Simulation summary

## gaseous RhF6, name: rhodium hexafluoride
ωB97M-V//ωB97X-D3(BJ) results
energy of the optimised anion relative to the vertically formed anion: -0.20 eV

## gaseous Cu(NMe2), name: (dimethylamido)copper
ωB97M-V//ωB97X-D3(BJ) results
energy of the optimised anion relative to the vertically formed anion: -0.05 eV

## gaseous CoO(OH), name: hydroxooxocobalt
ωB97M-V//ωB97X-D3(BJ) results
energy of the optimised anion relative to the vertically formed anion: -0.07 eV

## gaseous NiF(dmamp), name: (1-dimethylamino-2-methyl-2-propoxo)fluoronickel
ωB97M-V//ωB97X-D3(BJ) results
energy of the optimised anion relative to the vertically formed anion: -0.26 eV

## gaseous Cr(CO)5, name: pentacarbonylchromium
ωB97M-V//ωB97X-D3(BJ) results
energy of the optimised anion relative to the vertically formed anion: -0.25 eV

## gaseous LaF2, name: lanthanum difluoride
ωB97M-V//ωB97X-D3(BJ) results
remark: the ion may have a lower form
energy of the optimised anion relative to the vertically formed anion: 0.03 eV

## gaseous La(OMe), name: methoxolanthanum
ωB97M-V//ωB97X-D3(BJ) results
energy of the optimised anion relative to the vertically formed anion: -0.01 eV

## gaseous Sc(OH), name: hydroxoscandium
ωB97M-V//ωB97X-D3(BJ) results
remark: spin-contaminated
energy of the optimised anion relative to the vertically formed anion: -0.12 eV

## gaseous WOF, name: fluorooxotungsten
ωB97M-V//ωB97X-D3(BJ) results
remark: a ground state's spin is unsure
energy of the optimised anion relative to the vertically formed anion: -0.06 eV

## gaseous Cu(OH)(Me-amd), name: (N,N'-dimethylacetamidinato)(hydroxo)copper
ωB97M-V//ωB97X-D3(BJ) results
ΔE_relax of the anion (neutral geometry → rearranged minimum): -1.18 eV

## gaseous RuBr, name: ruthenium monobromide
ωB97M-V//ωB97X-D3(BJ) results
remark: not a one-electron transition, so may not be a spectrum's first strong band
energy of the optimised anion relative to the vertically formed anion: -0.07 eV

## gaseous OsO2, name: osmium dioxide
ωB97M-V//ωB97X-D3(BJ) results
energy of the optimised anion relative to the vertically formed anion: -0.17 eV

## gaseous FeCp(SiH3)(CO), name: carbonyl(cyclopentadienyl)(silyl)iron
ωB97M-V//ωB97X-D3(BJ) results
energy of the optimised anion relative to the vertically formed anion: -0.27 eV

## gaseous Co(OAc)2, name: bis(acetato)cobalt
ωB97M-V//ωB97X-D3(BJ) results
ΔE_relax of the anion (neutral geometry → rearranged minimum): -0.77 eV

## gaseous Mg(NMe2), name: (dimethylamido)magnesium
ωB97M-V//ωB97X-D3(BJ) results
energy of the optimised anion relative to the vertically formed anion: -0.07 eV

## gaseous IrOF3, name: trifluorooxoiridium
ωB97M-V//ωB97X-D3(BJ) results
remark: a ground state's spin is unsure
energy of the optimised anion relative to the vertically formed anion: -0.78 eV